Calculated properties

According to DFT-r2SCAN, an In atom (with a share of the trapped electrons; neighbours O at 2.15, 2.26 and 2.31 Å; nearest metal Ga at 2.86 Å; 1.5 Å from the defect) at an O vacancy (charge 0; the missing O was bonded to 1 In and 2 Ga; nearest metals In at 1.5 Å, Ga at 1.9 Å, In at 3.2 Å, Ga at 3.2 Å and Ga at 3.4 Å) in amorphous In-Ga-O with In:Ga = 2:1 (remark: not checked against measurements; a learned potential made the glass; includes a lasting rearrangement of the glass; with the core hole its sign may differ) has an initial-state In 1s binding-energy shift (relative to its element's mean in the defect-free film) of 0.42 eV and an initial-state In 1s binding-energy shift (relative to the same atom without the defect) of 0.04 eV.
According to DFT-r2SCAN, an In atom (bonded to 6 O; 3.32 Å from the defect) at interstitial H (charge +1; as a hydroxyl; nearest metals In at 2.6 Å, In at 2.6 Å, In at 2.6 Å, In at 2.8 Å and Zn at 2.8 Å) in amorphous In-Zn-O with In:Zn = 5:1 (remark: not checked against measurements; a learned potential made the glass; includes a lasting rearrangement of the glass; without the cell's charged background, about 0.2 eV higher per unit of positive charge; with the core hole its sign may differ) has an initial-state In 1s binding-energy shift (relative to its element's mean in the defect-free film) of 0.38 eV and an initial-state In 1s binding-energy shift (relative to the same atom without the defect) of -0.19 eV.
According to DFT-r2SCAN, an In atom (with a share of the trapped electrons; neighbours O at 2.19, 2.20, 2.21 and 2.21 Å; nearest metal Zn at 2.62 Å; 3.95 Å from the defect) at interstitial H (charge -1; as a hydroxyl; nearest metals Zn at 2.5 Å, In at 2.6 Å, In at 2.6 Å, Zn at 2.7 Å and In at 2.9 Å) in amorphous In-Zn-O with In:Zn = 2:1 (remark: not checked against measurements; a learned potential made the glass; it may ionize in a larger cell; metals trap two of the electrons, and in HSE06 such forms are almost never as stable as charge +1; includes a lasting rearrangement of the glass; without the cell's charged background, about 0.2 eV higher per unit of positive charge; with the core hole its sign may differ) has an initial-state In 1s binding-energy shift (relative to its element's mean in the defect-free film) of 0.12 eV and an initial-state In 1s binding-energy shift (relative to the same atom without the defect) of 0.10 eV.
At the DFT-r2SCAN level, an In atom (bonded to 6 O; 2.70 Å from the defect) at interstitial H (charge +1; as a hydroxyl; nearest metals Ga at 2.3 Å, Zn at 2.5 Å, Ga at 2.7 Å, In at 2.7 Å and Ga at 3.0 Å) in amorphous In-Ga-Zn oxide (In:Ga:Zn = 3:2:1) (remark: not checked against measurements; a learned potential made the glass; without the cell's charged background, about 0.2 eV higher per unit of positive charge; with the core hole its sign may differ) shows an initial-state In 1s binding-energy shift (relative to its element's mean in the defect-free film) of 0.04 eV and an initial-state In 1s binding-energy shift (relative to the same atom without the defect) of -0.10 eV.